First-principles data

According to B3LYP-D4/C-PCM with no outer waters, the water-solvated [Ta(C5H8NO4)(OH)4(H2O)] complex (octahedral, singlet, ligand bound by 1 carboxyl O, protonated at amine N; ligand, in any protonation state: L-glutamate) has a tantalum–carboxyl oxygen bond length of 2.025 Å, a min. bond length (Ta-OH) of 1.922 Å, a longest Ta–O(hydroxide) bond length of 1.996 Å and a Ta–O(H2O) bond length of 2.238 Å.